DFT results

Compound & Symmetry & Functional & Remark & Formation energy per atom [eV/atom] \\
\hline
PtNiCu$_{2}$ intermetallic & C2/m, monoclinic & PET-OMat-S (machine-learned potential) & - & -0.1 \\
SnCd2Se3 & I4/mmm & LDA & - & -0.5 \\
Al$_{2}$B$_{2}$N$_{3}$P & P$\bar{6}$m2, hexagonal & rVV10 & - & 0.9 \\
magnesium osmium oxide (MgOsO$_{3}$) & R$\bar{3}$, rhombohedral & GGA-PBE & - & -1.5 \\
NbCu intermetallic & P$\bar{6}$m2, hexagonal & MACE-MPA-0 (machine-learned potential) & - & 0.3 \\
Cs$_{6}$S$_{2}$ICl & P$\bar{6}$m2, hexagonal & r²SCAN & - & -1.4 \\
HfZr$_{2}$GeO$_{8}$ & P$\bar{4}$m2, tetragonal & vdW-DF-C09 & doubtful: it includes the strain energy of another functional's geometry & -3.1 \\
yttrium indium gallium oxide (Y$_{2}$InGaO$_{6}$) & R3, rhombohedral & GGA-PBEsol & - & -2.7 \\
Sc$_{2}$Ge$_{2}$Te$_{5}$ & P$\bar{3}$m1, trigonal & SevenNet-l3i5 (machine-learned potential) & doubtful: it includes the strain energy of another functional's geometry & -0.7 \\
CdSnO3 & C2/m & r²SCAN & doubtful: it includes the strain energy of another functional's geometry & -1.6 \\
lead zirconium hafnium oxide (Pb$_{2}$ZrHfO$_{6}$) & Pmm2, orthorhombic & GGA-PBE & doubtful: it includes the strain energy of another functional's geometry & -2.5 \\
TiSn3S8 & Pm & vdW-DF-cx & doubtful: it includes the strain energy of another functional's geometry & -0.7 \\
PtNi3Pd2Si2 & Pm & SevenNet-l3i5 (machine-learned potential) & - & -0.5 \\
indium gallium aluminum nitride (In$_{2}$GaAlN$_{4}$) & Pm, monoclinic & optB88-vdW & - & -0.6 \\
Cu$_{5}$S$_{4}$Se & R3m, rhombohedral & GGA-PBEsol & - & -0.2 \\
strontium aluminum titanium oxide (SrAl$_{2}$TiO$_{6}$) & I$\bar{4}$2m, tetragonal & MS2 & doubtful: it includes the strain energy of another functional's geometry & -2.9 \\
GaSBr & Pmmn, orthorhombic & rVV10 & - & -0.8 \\
GaScLaN₃ & #107 & GGA-PBE & doubtful: it includes the strain energy of another functional's geometry & -0.9 \\
SiGe & P63/mmc & PET-OMat-S (machine-learned potential) & doubtful: it relaxed to a cell whose proportions differ from the given one's by over 8% & 0.4 \\
hafnium tantalum nickel silicide (Hf$_{2}$TaNiSi$_{4}$) & Pm, monoclinic & GGA-PBEsol & doubtful: it includes the strain energy of another functional's geometry & -0.6 \\
cadmium manganese sulfide (CdMnS$_{2}$) & Cm, monoclinic & GGA-PBEsol & - & -0.5 \\
La$_{2}$AsF$_{2}$Cl & P4mm, tetragonal & GGA-PBE & - & -2.8 \\
lutetium nickel iron oxide (LuNiFeO$_{4}$) & R3m, rhombohedral & GGA-PBE & - & -1.9 \\
CoFePtNi9 & P4mm & GGA-PBEsol & doubtful: it includes the strain energy of another functional's geometry & 0.0 \\